Calculated properties

half-Heusler MgCuSb [No. 216], on the lattice of MgRhSb | PET-OMat-S (machine-learned potential) | lowest optical phonon at the zone centre (negative if imaginary): 153.3 cm⁻¹
SrAg2PbCl6 [No. 148], +1.5% uniaxial strain along [1-100], other dimensions held | r2SCAN meta-GGA | lowest optical phonon at the zone centre (negative if imaginary): 36.90 cm⁻¹
SrScAgSe3 [No. 63] | SevenNet-0 (machine-learned potential) | lowest optical phonon at the zone centre (negative if imaginary): 36.64 cm⁻¹
MgHgZn3S5 [No. 160] | r2SCAN meta-GGA | lowest optical phonon at the zone centre (negative if imaginary): 27.08 cm⁻¹ | mean lattice thermal conductivity at 300 K: 3.203 W/(m K) | lattice thermal conductivity across the c axis at 300 K: 4.355 W/(m K) | mean lattice thermal conductivity at 300 K with a single isotope of each element: 3.338 W/(m K)
MgYCu4 [No. 216] | MACE-MPA-0 (machine-learned potential) | lowest optical phonon at the zone centre (negative if imaginary): 101.1 cm⁻¹
SnSTe [C2/m], +0.8% biaxial strain in the (100) plane | rVV10 | lowest optical phonon at the zone centre (negative if imaginary): 50.82 cm⁻¹
NaTlCdS2 [No. 12] | DFT (PBEsol) | lowest optical phonon at the zone centre (negative if imaginary): 31.25 cm⁻¹
Li2RaGeSe4 [I-42m], -0.8% biaxial strain in the (001) plane | PET-MAD-S 1.6 (machine-learned potential) | lowest optical phonon at the zone centre (negative if imaginary): 50.43 cm⁻¹
Ga2S2Te [No. 9], -1.5% uniaxial strain along [100] | r2SCAN meta-GGA | lowest optical phonon at the zone centre (negative if imaginary): 55.88 cm⁻¹
SrRuNi [Imma] | DFT (PBEsol) | lowest optical phonon at the zone centre (negative if imaginary): 54.93 cm⁻¹
CaLa2Te3 [No. 164], +3.6% shear strain between [0001] and [1-100] | PET-OMat-S (machine-learned potential) | lowest optical phonon at the zone centre (negative if imaginary): 64.92 cm⁻¹
half-Heusler TiIrSb | DFT-LDA | lowest optical phonon at the zone centre (negative if imaginary): 201.9 cm⁻¹
Mg4Zn4S5Se3 [No. 160] | DFT (PBEsol) | lowest optical phonon at the zone centre (negative if imaginary): 24.79 cm⁻¹ | mean electronic relative permittivity: 5.399 | mean lattice thermal conductivity at 300 K: 8.634 W/(m K) | lattice thermal conductivity across the c axis at 300 K: 10.54 W/(m K) | lattice thermal conductivity along the c axis at 300 K: 4.822 W/(m K) | mean lattice thermal conductivity at 300 K with a single isotope of each element: 9.036 W/(m K)
Zr6Al2P [No. 189] | DFT (PBEsol) | lowest optical phonon at the zone centre (negative if imaginary): 111.0 cm⁻¹ | resistivity from phonons at 300 K (in the basal plane): 125.0 μΩ cm | resistivity from phonons at 300 K (along c): 35.89 μΩ cm | electron-phonon coupling constant λ: 0.553 | electrons' mean free path at 300 K: 2.760 nm
Y2Ag2Se3S [No. 8], at 4 GPa | r2SCAN meta-GGA | lowest optical phonon at the zone centre (negative if imaginary): 22.26 cm⁻¹ | mean electronic relative permittivity: 7.447 | long-wavelength refractive index (mean over directions): 2.729
Ti4TaV3Mn2 [No. 38] | DFT (PBEsol) | lowest optical phonon at the zone centre (negative if imaginary): 70.71 cm⁻¹
B2 PdAl [Pm-3m], +1.2% biaxial strain in the (001) plane | r2SCAN meta-GGA (remark: doubtful: the k-mesh, or the interpolation on it, may be too coarse) | lowest optical phonon at the zone centre (negative if imaginary): 232.3 cm⁻¹
CZTS [No. 82], +2% uniaxial strain along [001] | HSE06 hybrid DFT | lowest optical phonon at the zone centre (negative if imaginary): 75.91 cm⁻¹
ZrAgAl [No. 187], +0.75% uniaxial strain along [0001] | BLYP | lowest optical phonon at the zone centre (negative if imaginary): 95.87 cm⁻¹
Mo4GaC2As [No. 187] | PET-OMAD-S (machine-learned potential) | lowest optical phonon at the zone centre (negative if imaginary): 72.61 cm⁻¹
Nb5Al3 [No. 65] | DFT (PBEsol) | lowest optical phonon at the zone centre (negative if imaginary): 147.7 cm⁻¹
NaH3N3C3O3Cl [No. 160], -1.5% biaxial strain in the (0001) plane | DFT (PBEsol) | lowest optical phonon at the zone centre (negative if imaginary): 42.78 cm⁻¹ | mean electronic relative permittivity: 2.356 | long-wavelength refractive index (mean over directions): 1.535 | birefringence (extraordinary less ordinary index): -0.257
Mg4ZnO5 [Immm] | DFT (PBEsol) | lowest optical phonon at the zone centre (negative if imaginary): 136.3 cm⁻¹ | mean electronic relative permittivity: 3.531 | mean lattice thermal conductivity at 300 K: 18.32 W/(m K) | mean lattice thermal conductivity at 300 K with a single isotope of each element: 19.00 W/(m K) | long-wavelength refractive index (mean over directions): 1.879
Ga3YN4 [R3m] | r2SCAN+D3(BJ)-ATM | lowest optical phonon at the zone centre (negative if imaginary): 40.41 cm⁻¹ | mean electronic relative permittivity: 6.275 | long-wavelength refractive index (mean over directions): 2.505